Calculated properties

With G0W0@r2SCAN, we obtain for vanadium pentoxide (C2/m) a theoretical smallest direct gap from G0W0 with spin-orbit coupling of 2.93 eV and a theoretical ΔEg (direct minus fundamental, SOC-corrected G0W0) of 0.00 eV.

Calculations on silver niobate (I4₁) with G0W0@r2SCAN (with r2SCAN's spin-orbit coupling added) yield a theoretical smallest direct gap from G0W0 with spin-orbit coupling of 3.83 eV and a theoretical ΔEg (direct minus fundamental, SOC-corrected G0W0) of 0.40 eV.

Calculations on Ba₂GeTe₂Se₂ (P2₁/m) with G0W0@r2SCAN (with r2SCAN's spin-orbit coupling added) yield a theoretical smallest direct gap from G0W0 with spin-orbit coupling of 1.96 eV and a theoretical ΔEg (direct minus fundamental, SOC-corrected G0W0) of 0.00 eV.

Calculations on α-LiAlO2 (R-3m) with G0W0@r2SCAN yield a theoretical smallest direct gap from G0W0 with spin-orbit coupling of 10.21 eV and a theoretical ΔEg (direct minus fundamental, SOC-corrected G0W0) of 0.11 eV.

With G0W0@r2SCAN (with r2SCAN's spin-orbit coupling added), we obtain for ilmenite sodium bismuthate a theoretical smallest direct gap from G0W0 with spin-orbit coupling of 3.18 eV and a theoretical ΔEg (direct minus fundamental, SOC-corrected G0W0) of 0.15 eV.

With G0W0@r2SCAN (with r2SCAN's spin-orbit coupling added), we obtain for ilmenite-type TiSnO₃ (R3̄) a theoretical smallest direct gap from G0W0 with spin-orbit coupling of 3.27 eV and a theoretical ΔEg (direct minus fundamental, SOC-corrected G0W0) of 0.43 eV.

With G0W0@r2SCAN (with r2SCAN's spin-orbit coupling added), we obtain for LiSrLaAs₂ (P6₃mc) a theoretical smallest direct gap from G0W0 with spin-orbit coupling of 1.99 eV and a theoretical ΔEg (direct minus fundamental, SOC-corrected G0W0) of 0.77 eV.

With G0W0@r2SCAN, we obtain for Be₃(BO₃)₂ (R3̄c) a theoretical smallest direct gap from G0W0 with spin-orbit coupling of 7.42 eV and a theoretical ΔEg (direct minus fundamental, SOC-corrected G0W0) of 0.00 eV.

With G0W0@r2SCAN, we obtain for BF3 (P212121) a theoretical smallest direct gap from G0W0 with spin-orbit coupling of 14.61 eV and a theoretical ΔEg (direct minus fundamental, SOC-corrected G0W0) of 0.11 eV.

With G0W0@r2SCAN (with r2SCAN's spin-orbit coupling added), we obtain for orthorhombic bismuth selenide a theoretical smallest direct gap from G0W0 with spin-orbit coupling of 1.07 eV and a theoretical ΔEg (direct minus fundamental, SOC-corrected G0W0) of 0.00 eV.

With G0W0@r2SCAN (with r2SCAN's spin-orbit coupling added), we obtain for Rb₂MgSnTe₄ (I4̄2m) a theoretical smallest direct gap from G0W0 with spin-orbit coupling of 2.50 eV and a theoretical ΔEg (direct minus fundamental, SOC-corrected G0W0) of 0.39 eV.

With G0W0@r2SCAN (with r2SCAN's spin-orbit coupling added), we obtain for tetragonal beta-bismuth oxide a theoretical smallest direct gap from G0W0 with spin-orbit coupling of 2.75 eV and a theoretical ΔEg (direct minus fundamental, SOC-corrected G0W0) of 0.00 eV.

Calculations on CsRbKAuPb3Sn (P21/m) with G0W0@r2SCAN (with r2SCAN's spin-orbit coupling added) yield a theoretical smallest direct gap from G0W0 with spin-orbit coupling of 1.19 eV and a theoretical ΔEg (direct minus fundamental, SOC-corrected G0W0) of 0.04 eV.

Calculations on antimony tetroxide (Cc) with G0W0@r2SCAN (with r2SCAN's spin-orbit coupling added) yield a theoretical smallest direct gap from G0W0 with spin-orbit coupling of 4.33 eV and a theoretical ΔEg (direct minus fundamental, SOC-corrected G0W0) of 0.25 eV.

Calculations on Tl₂SnS₃ (Pnma) with G0W0@r2SCAN (with r2SCAN's spin-orbit coupling added) yield a theoretical smallest direct gap from G0W0 with spin-orbit coupling of 1.78 eV and a theoretical ΔEg (direct minus fundamental, SOC-corrected G0W0) of 0.00 eV.

Calculations on bismuth vanadate (P2₁/m) with G0W0@r2SCAN (with r2SCAN's spin-orbit coupling added) yield a theoretical smallest direct gap from G0W0 with spin-orbit coupling of 3.85 eV and a theoretical ΔEg (direct minus fundamental, SOC-corrected G0W0) of 0.23 eV.